As2 Ga5 P1 S3 (No. 25)
functional: r²SCAN
magnetic moment per atom: 0.00 μB per atom

B4 O12 Si3 (No. 220)
functional: r²SCAN
magnetic moment per atom: 0.00 μB per atom